Relaxed structures from a DFT study of S on C's site near the interface of SiO2 on the polar faces of 4H-SiC

They can include metastable forms and reference structures, such as a clean host or a free molecule. Learned potentials proposed many of the starting structures, and made any amorphous part.

A periodic cell (C181H16O126SSi240), relaxed in HSE06:
564
Lattice="10.6704 11.089 0 -11.524 11.089 0 -0.8096 0.6209 25.9901" pbc="T T T"
C 4.059 4.634 0.511
C 3.631 15.723 0.513
C -7.929 7.626 0.638
C 3.166 7.624 0.638
C 0.969 5.3 0.733
C -4.943 6.863 0.711
C 6.154 6.863 0.713
C -2.825 9.031 0.711
C 8.273 9.029 0.716
C -3.562 12.136 0.742
C 7.537 12.135 0.743
C -6.591 12.723 0.659
C 4.506 12.723 0.658
C 0.541 16.39 0.733
C 1.887 2.381 0.773
C -1.083 3.051 0.803
C -1.913 6.067 0.814
C 0.182 8.29 0.814
C -5.793 9.817 0.792
C 5.303 9.817 0.793
C -8.78 10.561 0.772
C 2.317 10.561 0.771
C -0.674 11.203 0.78
C 10.424 11.201 0.781
C 1.459 13.47 0.772
C -1.511 14.142 0.803
C -4.493 14.98 0.789
C 6.605 14.979 0.787
C -2.341 17.157 0.819
C -0.244 19.378 0.816
Si 2.751 5.851 1.179
Si -7.897 13.987 1.243
Si 3.199 13.987 1.243
Si 2.324 16.942 1.179
Si -6.222 8.087 1.341
Si 4.874 8.086 1.341
Si -4.064 10.327 1.281
Si 7.033 10.326 1.281
Si -5.789 16.219 1.302
Si 5.308 16.218 1.3
Si 0.607 3.579 1.397
Si -2.361 4.32 1.399
Si -0.227 6.585 1.444
Si -3.244 7.321 1.355
Si 1.894 8.819 1.353
Si -1.117 9.5 1.386
Si -7.063 11.043 1.372
Si 4.033 11.044 1.371
Si -10.065 11.751 1.393
Si 1.031 11.751 1.391
Si -4.928 13.265 1.361
Si 6.17 13.265 1.359
Si 0.179 14.669 1.395
Si -2.789 15.409 1.402
Si -0.654 17.674 1.446
Si -3.672 18.41 1.36
Si 1.468 19.908 1.354
Si -1.543 20.588 1.389
Si -1.893 12.455 1.509
Si 9.206 12.453 1.509
C 2.752 5.843 3.129
C 2.324 16.933 3.128
C -3.221 7.32 3.236
C -6.219 8.073 3.222
C 4.878 8.073 3.223
C 1.905 8.805 3.239
C -4.062 10.313 3.197
C 7.034 10.313 3.198
C -7.061 11.037 3.248
C 4.035 11.036 3.248
C -4.929 13.241 3.244
C 6.168 13.241 3.242
C -7.902 13.988 3.168
C 3.193 13.988 3.167
C -5.796 16.201 3.201
C 5.3 16.201 3.198
C -3.649 18.409 3.241
C 1.479 19.895 3.239
C 0.621 3.609 3.271
C -2.361 4.358 3.268
C -0.221 6.572 3.294
C -1.098 9.521 3.265
C -10.054 11.757 3.269
C 1.042 11.757 3.268
C -1.922 12.478 3.341
C 9.176 12.477 3.34
C 0.192 14.699 3.27
C -2.789 15.447 3.272
C -0.648 17.661 3.297
C -1.524 20.61 3.267
Si 2.343 4.126 3.825
Si 4.448 6.342 3.827
Si -4.505 8.572 3.838
Si 6.592 8.573 3.839
Si -6.214 14.477 3.847
Si 4.883 14.477 3.844
Si 1.914 15.216 3.823
Si 4.021 17.431 3.825
Si 0.212 1.896 3.926
Si -0.651 4.844 3.894
Si -3.66 5.596 3.855
Si 1.497 7.071 3.853
Si -1.516 7.804 3.891
Si -7.49 9.308 3.869
Si 3.607 9.307 3.868
Si 0.618 10.026 3.883
Si -2.372 10.751 3.903
Si 8.727 10.751 3.903
Si -5.352 11.519 3.865
Si 5.745 11.519 3.865
Si -8.338 12.269 3.861
Si 2.758 12.269 3.859
Si -0.217 12.986 3.924
Si -3.226 13.723 3.896
Si 7.872 13.723 3.892
Si -1.079 15.934 3.896
Si -4.087 16.685 3.86
Si 1.071 18.162 3.855
Si -1.943 18.893 3.893
Si 0.193 21.115 3.885
C 2.347 4.127 5.733
C -3.655 5.598 5.743
C 4.455 6.345 5.729
C 1.495 7.072 5.747
C -4.505 8.566 5.735
C 6.591 8.568 5.737
C -6.209 14.472 5.745
C 4.887 14.471 5.741
C 1.916 15.217 5.731
C -4.081 16.688 5.75
C 4.027 17.434 5.726
C 1.068 18.164 5.747
C 0.204 1.898 5.796
C -0.652 4.85 5.768
C -1.511 7.808 5.771
C -7.488 9.306 5.76
C 3.608 9.303 5.76
C 0.622 10.029 5.775
C -2.372 10.755 5.781
C 8.726 10.755 5.779
C -5.351 11.507 5.755
C 5.744 11.507 5.755
C -8.336 12.264 5.759
C 2.758 12.263 5.76
C -0.226 12.988 5.796
C -3.226 13.723 5.774
C 7.872 13.722 5.768
C -1.081 15.94 5.772
C -1.939 18.897 5.772
C 0.197 21.119 5.775
Si 0.644 3.63 6.378
Si -2.368 4.363 6.367
Si 2.765 5.844 6.382
Si -0.215 6.577 6.37
Si -3.232 7.327 6.362
Si -6.21 8.068 6.369
Si 4.887 8.067 6.368
Si -9.187 8.799 6.388
Si 1.908 8.795 6.384
Si -1.086 9.531 6.399
Si -4.081 10.277 6.396
Si 7.02 10.28 6.395
Si -7.057 11.027 6.389
Si 4.039 11.025 6.385
Si -10.038 11.759 6.401
Si 1.054 11.759 6.397
Si -1.945 12.485 6.385
Si 9.155 12.486 6.386
Si -4.937 13.228 6.377
Si 6.163 13.229 6.373
Si -7.908 13.983 6.386
Si 3.186 13.986 6.378
Si 0.214 14.72 6.378
Si -2.795 15.453 6.374
Si -5.793 16.202 6.362
Si 5.304 16.202 6.357
Si 2.337 16.935 6.38
Si -0.641 17.669 6.371
Si -3.658 18.42 6.366
Si -1.511 20.62 6.398
C -2.362 4.361 8.236
C -5.368 5.116 8.236
C -0.21 6.582 8.245
C -3.231 7.333 8.236
C -2.791 15.451 8.25
C -5.794 16.205 8.244
C -0.635 17.673 8.244
C -3.659 18.429 8.241
C 0.652 3.632 8.25
C 2.764 5.845 8.279
C -6.206 8.066 8.261
C 4.891 8.065 8.264
C -9.185 8.799 8.274
C 1.907 8.793 8.274
C -1.084 9.536 8.282
C -4.079 10.28 8.285
C 7.023 10.285 8.283
C -7.056 11.023 8.282
C 4.036 11.019 8.286
C -10.037 11.762 8.285
C 1.05 11.763 8.286
C -1.946 12.483 8.256
C 9.156 12.483 8.253
C -4.94 13.218 8.258
C 6.16 13.221 8.251
C -7.905 13.978 8.282
C 3.184 13.982 8.273
C 0.219 14.72 8.255
C 2.335 16.933 8.275
C -1.508 20.624 8.277
Si -1.052 3.113 8.84
Si -1.934 6.11 8.826
Si -1.483 14.198 8.846
Si -4.529 14.949 8.833
Si 6.574 14.955 8.831
Si -2.358 17.211 8.825
Si 1.057 5.347 8.908
Si -4.929 6.833 8.886
Si -7.903 7.569 8.911
Si 3.194 7.567 8.914
Si 0.197 8.298 8.899
Si -2.799 9.044 8.902
Si -5.785 9.785 8.919
Si 5.329 9.78 8.906
Si -8.759 10.525 8.91
Si 2.319 10.519 8.89
Si -11.752 11.265 8.9
Si -0.666 11.267 8.904
Si -3.649 12.007 8.912
Si 7.455 12.013 8.92
Si -6.638 12.742 8.937
Si 4.46 12.756 8.907
Si -9.61 13.493 8.92
Si 1.483 13.494 8.915
Si -7.485 15.699 8.916
Si 3.612 15.704 8.911
Si 0.629 16.438 8.907
Si -5.353 17.923 8.891
Si -0.223 19.393 8.898
Si -3.22 20.144 8.913
C -1.031 3.104 10.688
C -1.934 6.111 10.673
C -1.473 14.186 10.706
C -4.538 14.939 10.682
C 6.563 14.945 10.672
C -2.36 17.219 10.671
C 1.06 5.346 10.813
C -4.926 6.832 10.779
C -7.895 7.568 10.812
C 3.2 7.571 10.824
C 0.195 8.292 10.789
C -2.797 9.043 10.795
C -5.782 9.784 10.821
C 5.331 9.784 10.821
C -8.756 10.524 10.793
C 2.305 10.518 10.788
C -11.747 11.267 10.776
C -0.671 11.276 10.796
C -3.646 12.011 10.819
C 7.463 12.027 10.822
C 4.448 12.753 10.828
C -9.608 13.501 10.821
C 1.478 13.502 10.823
C -7.478 15.7 10.82
C 3.617 15.702 10.816
C 0.629 16.431 10.813
C -5.353 17.926 10.79
C -0.222 19.383 10.783
C -3.223 20.151 10.807
C -6.639 12.74 10.863
Si -2.359 4.34 11.119
Si -2.791 15.453 11.088
Si 4.022 11.008 11.271
Si -1.473 1.435 11.436
Si -5.314 5.094 11.388
Si 2.769 5.84 11.449
Si -0.261 6.551 11.393
Si -3.209 7.291 11.388
Si -9.189 8.801 11.408
Si 1.893 8.784 11.415
Si -1.084 9.541 11.392
Si -4.074 10.277 11.436
Si -10.04 11.763 11.397
Si 1.033 11.777 11.4
Si -1.945 12.518 11.446
Si -4.917 13.254 11.445
Si 6.182 13.268 11.446
Si -5.747 16.184 11.386
Si 2.342 16.938 11.445
Si -0.678 17.655 11.39
Si -3.635 18.407 11.395
Si -1.494 20.636 11.398
Si 0.607 3.623 11.451
Si -6.188 8.059 11.46
Si 4.907 8.061 11.468
Si 7.043 10.317 11.489
Si -7.068 10.998 11.477
Si -7.918 13.99 11.494
Si 3.171 14.002 11.482
Si 0.172 14.716 11.451
C -2.343 4.295 12.839
C -2.787 15.437 12.811
C -10.009 11.762 13.249
C -1.423 1.456 13.335
C -5.278 5.1 13.265
C -0.295 6.514 13.288
C -3.19 7.255 13.279
C -9.192 8.797 13.278
C 1.846 8.76 13.302
C -1.079 9.556 13.262
C -4.073 10.273 13.324
C 1.008 11.781 13.267
C 6.18 13.355 13.304
C -5.694 16.162 13.266
C 2.358 16.965 13.348
C -0.703 17.618 13.285
C -3.618 18.377 13.289
C -1.457 20.636 13.263
C 0.588 3.633 13.396
C 2.794 5.856 13.355
C 4.937 8.039 13.427
C -6.168 8.056 13.401
C 7.095 10.316 13.37
C -7.061 10.98 13.4
C -1.967 12.543 13.418
C -4.901 13.264 13.376
C 3.136 14.06 13.448
C 0.125 14.718 13.408
S 4.099 10.991 13.48
C -7.928 14.011 13.454
Si -0.903 4.768 13.845
Si -3.439 5.402 13.795
Si -1.503 7.801 13.84
Si -1.335 15.892 13.838
Si -3.88 16.541 13.79
Si -1.908 18.906 13.841
Si 0.258 1.874 13.949
Si -6.535 6.304 13.919
Si 4.572 6.267 13.923
Si 1.388 7.022 13.893
Si -10.443 10.045 13.871
Si 0.606 10.043 13.893
Si -2.374 10.77 13.925
Si -3.179 13.981 13.866
Si 4.936 14.521 13.936
Si 1 18.176 13.881
Si -2.719 2.792 13.968
Si 2.256 4.187 14.033
Si -4.423 8.514 13.953
Si 6.7 8.584 13.983
Si -7.526 9.215 14.027
Si 8.815 10.801 13.953
Si -5.346 11.515 13.964
Si -8.345 12.235 13.957
Si 2.57 12.411 14.021
Si -0.258 12.975 13.992
Si -6.169 14.496 13.955
Si 1.796 15.328 14.033
Si 3.484 8.974 14.114
Si 6.583 11.907 14.423
C -2.805 15.5 15.128
C -2.344 4.416 15.157
H 1.261 7.098 15.345
H 0.839 18.247 15.329
O -1.545 7.946 15.47
O -10.381 10.209 15.514
O 0.687 10.219 15.533
O -1.961 18.973 15.477
O 0.43 1.647 15.619
O 1.997 4.471 15.65
O 4.777 6.138 15.556
O -6.318 6.155 15.55
O -4.097 8.556 15.585
O 7.032 8.585 15.613
O -7.761 8.936 15.643
O -2.355 10.507 15.556
O 8.887 10.457 15.578
O -5.449 11.539 15.582
O 5.512 11.593 15.648
O -8.562 12.134 15.587
O 2.439 12.218 15.631
O -6.006 14.707 15.587
O 5.061 14.709 15.576
O 3.276 8.828 15.713
O -0.077 12.729 15.654
O 1.538 15.591 15.65
Si -2.604 8.995 16.121
Si -2.974 20.062 16.134
H -2.347 4.493 16.24
Si -9.991 11.64 16.201
Si 1.035 11.645 16.248
H -2.821 15.54 16.213
Si -6.352 15.978 16.523
Si 4.739 15.987 16.511
H -0.807 1.716 17.011
Si 2.38 5.08 17.104
Si -8.031 8.251 17.102
Si -5.318 11.838 17.149
H -1.188 12.867 17.077
Si 1.955 16.232 17.09
O 2.003 17.845 17.085
O 2.401 6.697 17.155
Si 3.034 8.181 17.203
Si 5.699 11.852 17.225
O -4.096 12.87 17.347
O 6.894 12.902 17.445
O -7.658 15.62 17.404
O 3.426 15.649 17.392
O -4.851 5.248 17.655
O -2.343 8.934 17.69
O -6.656 12.545 17.743
O -5.28 16.356 17.663
O -2.751 20.005 17.707
O -6.58 8.188 17.796
O -9.885 11.499 17.806
O 1.185 11.474 17.838
O 4.346 12.519 17.821
O -1.161 1.512 17.885
O 4.495 8.159 17.867
O -5.047 10.406 17.865
O 6.002 10.403 17.895
O -9.03 9.103 18.049
O -1.529 12.658 17.954
O 2.036 9.071 18.107
O 1.482 4.518 18.322
O 1.057 15.691 18.323
Si 8.142 13.243 18.401
Si -2.942 13.252 18.409
O -2.378 3.771 18.53
Si -5.534 9.066 18.639
O -2.842 14.872 18.552
O -2.162 6.474 18.725
Si 5.546 9.067 18.684
O -2.606 17.566 18.751
Si -2.72 7.982 18.936
Si -9.629 10.326 18.923
O -4.329 8.067 19.03
Si 1.448 10.312 18.968
Si -3.145 19.08 18.96
Si -6.988 13.289 19.148
O -4.756 19.179 19.068
Si -5.248 5.032 19.25
Si 4.057 13.312 19.204
O -8.551 13.66 19.305
O 2.496 13.694 19.318
Si -5.688 16.118 19.255
O -6.07 14.564 19.422
O 4.988 14.582 19.445
Si -2.419 5.066 19.498
Si -2.875 16.166 19.526
Si 1.861 3.673 19.664
H -6.281 5.955 19.712
O 0.038 10.025 19.68
Si 1.409 14.824 19.659
H -6.747 17.011 19.713
O -0.363 21.117 19.656
O -3.36 12.538 19.797
O 7.765 12.543 19.81
O -6.239 9.542 19.997
O 4.837 9.563 20.032
O -3.901 5.212 20.13
O -8.589 10.657 20.144
O 0.503 2.984 20.212
O 2.487 10.655 20.181
O 0.045 14.137 20.189
O -4.358 16.324 20.153
O -2.075 8.595 20.269
O -6.557 12.235 20.282
O -2.484 19.698 20.282
O 4.48 12.273 20.359
O -1.33 4.85 20.666
Si -7.046 10.754 20.668
Si 4.03 10.77 20.712
O -1.802 15.953 20.705
Si -1.034 9.683 20.837
Si -1.429 20.788 20.824
O 2.414 4.642 20.869
O 1.977 15.76 20.88
Si -0.532 3.597 21.312
O -1.87 10.97 21.34
O 9.263 10.986 21.339
Si -2.866 12.249 21.299
Si 8.251 12.251 21.309
Si -0.979 14.701 21.32
O -1.572 2.467 21.773
O 1.056 6.694 21.764
O -2.001 13.545 21.757
O 0.615 17.79 21.774
O -0.255 9.002 22.083
O -0.657 20.111 22.076
Si 1.651 5.239 22.175
O -6.594 10.674 22.223
O -4.192 12.023 22.217
O 6.92 12.009 22.221
Si 1.21 16.34 22.189
O 4.505 10.672 22.259
O 0.408 4.219 22.498
O -0.031 15.312 22.505
Si 0.195 7.625 22.769
Si -0.235 18.733 22.775
Si -5.489 11.519 23.071
Si 5.621 11.526 23.084
O -1.122 6.78 23.223
O -1.557 17.894 23.233
O 2.539 5.49 23.504
O 2.099 16.588 23.517
O -6.311 12.65 23.848
O 4.802 12.667 23.851
O -2.266 4.458 24.129
O 1.148 7.912 24.051
O -2.693 15.554 24.128
O 0.719 19.015 24.057
O -7.4 14.789 24.243
O 3.681 14.79 24.24
O -1.333 2.032 24.347
O -6.028 5.996 24.325
O -7.164 8.188 24.286
O -4.421 8.246 24.303
O 3.932 8.185 24.288
O 2.371 10.113 24.35
O -4.941 10.645 24.301
O 6.162 10.657 24.321
O -1.765 13.126 24.344
O -6.449 17.086 24.325
O -4.852 19.341 24.302
O -8.714 10.122 24.353
O -2.393 10.385 24.359
O -11.099 11.245 24.355
O -0.004 11.252 24.354
O -8.904 12.678 24.387
O 2.202 12.668 24.382
O -2.816 21.468 24.361
Si -1.505 5.871 24.494
Si -1.936 16.971 24.495
Si -7.844 16.263 24.614
Si 3.247 16.265 24.618
Si -5.782 7.516 24.836
Si 5.315 7.517 24.837
Si -8.657 8.568 24.78
Si 2.436 8.561 24.78
Si -3.787 9.676 24.849
Si -7.449 13.293 24.767
Si 3.651 13.295 24.765
Si 7.313 9.676 24.855
Si -9.6 11.325 24.922
Si 1.496 11.322 24.92
Si -1.468 11.633 24.909
Si 9.633 11.627 24.911
Si -2.298 3.12 25.072
Si -2.728 14.215 25.071
O -0.097 5.662 25.313
O -0.529 16.758 25.312
O -2.539 6.763 25.373
O -4.077 13.235 25.357
O 7.024 13.231 25.358
O -2.975 17.853 25.377
H 0.995 3.01 25.669
H -0.647 8.867 25.71
H -6.632 10.45 25.69
H 4.463 10.448 25.691
H 0.567 14.099 25.668
H -5.271 15.588 25.686
H 5.826 15.587 25.683
H -1.074 19.954 25.712
